First-principles data

Task: estimate the HSE06 result for an O vacancy near the interface of HfO₂/SiO₂ on the Si(110) substrate (1.0 Å into the amorphous SiO2 from interface 2, the first interface of SiO2 with HfO2, at a site bonded to 2 Hf + 1 Si) (remark: one site in one model; one charge is only metastable; this method missed its lab check).
Answer: thermodynamic transition level ε(+1/0) relative to the Si valence band maximum -0.36 eV, trap depth below the Si conduction band, +1/0 transition 1.49 eV, Et − Ev (+1/0), a-SiO₂ 3.32 eV, CTL (+1/0) depth below the a-SiO₂ CBM 4.16 eV, Et − Ev (+1/0), a-HfO₂ 2.49 eV and CTL (+1/0) depth below the a-HfO₂ CBM 3.07 eV

Task: estimate the HISS result for a Si dangling bond (backed by two N and one O) near the interface of Si4O5N2 on Si(001) (1.9 Å into the amorphous Si4O5N2 from interface 1) (remark: one site in one model; the same calculation in HSE06 missed its lab check).
Answer: thermodynamic transition level ε(+1/0) relative to the Si valence band maximum 1.29 eV

Task: estimate the TASK result for an N vacancy with added 2 F near the interface of Si3N4 on Si(001) (0.1 Å into the Si from interface 1) (remark: one site in one model; the same calculation in HSE06 missed its lab check).
Answer: thermodynamic transition level ε(+1/0) relative to the Si valence band maximum 0.36 eV

Task: estimate the HISS result for a Si vacancy near the SiO₂/Si(001) interface (model 3) (2.0 Å into the Si from interface 2, at a site bonded to 4 Si) (remark: one site in one model; one charge is only metastable; a nearby site is lower; a lower state of another sort isn't counted; the same calculation in HSE06 missed its lab check).
Answer: thermodynamic transition level ε(+2/+1) relative to the Si valence band maximum -0.22 eV

Task: estimate the TASK result for an O vacancy near the interface of HfO2 on Si(001) (1.0 Å into the amorphous HfO2 from interface 2, the lower (001) face of Si against HfO2, at a site bonded to 1 Hf + 1 Si) (remark: one site in one model; one charge is only metastable; the same calculation in HSE06 missed its lab check).
Answer: thermodynamic transition level ε(+1/0) relative to the Si valence band maximum -0.23 eV